Lu2S3 (Pnma, no. 62), on the lattice of Sb2S3 by rev-vdW-DF2 (remark: doubtful) → k at 589 nm 0.128
MgTaCo4Ga2 (P4/mmm, no. 123) by PBEsol (remark: doubtful: two programs disagree under PBEsol) → k at 589 nm 2.921, k at 193 nm 1.897
InGa3AsSb3 (Amm2), on the lattice of InAl3AsSb3 by HSE06 (remark: doubtful) → k at 589 nm 1.134
MoS2 (P-6m2, no. 187) by HSE06+D3(BJ) (remark: doubtful) → k at 589 nm 0.088
Mn3Ta5 (P4/mmm, no. 123) by r2SCAN (remark: doubtful) → k at 589 nm 3.704
Pb3CdSe4 (Amm2), at 2 GPa by M08-SO (remark: doubtful) → k at 589 nm 0.000
Zr4RuCo (I422, no. 97) by PBEsol (remark: doubtful: two programs disagree under PBEsol) → k at 589 nm 3.810
Zn3CrO6 (R3, no. 146) by r2SCAN (remark: doubtful: two programs disagree under PBEsol) → k at 589 nm 1.264
Ta2VWC3 (Cm, no. 8) by PBEsol (remark: doubtful: two programs disagree under PBEsol) → k at 589 nm 3.093, k at 193 nm 2.285
In3GaAs3Bi (P4/mmm, no. 123) by BEEF-vdW (remark: doubtful) → k at 589 nm 5.343
NbAs (Pnma) by PBEsol (remark: doubtful: two programs disagree under PBEsol) → k at 589 nm 2.346
CuCd2GaTe4 (Pmn21) by r2SCAN (remark: doubtful) → k at 589 nm 0.621
InSn2TaO6 (Fm-3m, no. 225) by PBEsol (remark: doubtful) → k at 589 nm 0.207
InB3AsSb3 (Amm2) by HSE06 (remark: doubtful) → k at 589 nm 0.270
TiSe2 (Pbcn, no. 60), on the lattice of PbSe2 by PBEsol (remark: doubtful) → k at 589 nm 2.029
Ag2HgSnS2Se2 (Fmm2, no. 42) by TM (remark: doubtful) → k at 589 nm 0.838
PbGe2Si5 (Pmm2, no. 25), at 2 GPa by PBEsol (remark: doubtful) → k at 589 nm 1.206
HfPt2Se6 (C2/m) by HSE06+D3(BJ) (remark: doubtful) → k at 589 nm 1.225
TaP (I41md), -1.5% biaxial strain in the (100) plane by r2SCAN (remark: doubtful: two programs disagree under PBEsol) → k at 589 nm 2.261
ordered MgSnS0.5Te1.5 (P4mm, no. 99) by v2-sregTM (remark: doubtful) → k at 589 nm 1.589
ordered HfV3Si0.5Ge1.5 (C2, no. 5) by PBEsol (remark: doubtful: two programs disagree under PBEsol) → k at 589 nm 3.378
Na2TaVS4 (P-62m, no. 189) by HSE06 (remark: doubtful: two programs disagree under PBEsol) → k at 589 nm 1.059
pyrite-type PdS2, at 4 GPa by r2SCAN (remark: doubtful: two programs disagree under PBEsol) → k at 589 nm 0.881
β-MoSi2 by PBEsol (remark: doubtful: two programs disagree under PBEsol) → k at 589 nm 2.916